Calculated properties

Crystal & Space group & Functional & Result \\
\hline
MnSnO$_3$ & R3c & DFT (PBEsol) & E$_f$ -1.53 eV atom⁻¹ \\
GdRh$_2$Cu$_2$Ga$_8$ & Fmmm & PBE+U & magnetic moment 0.00 μB/atom \\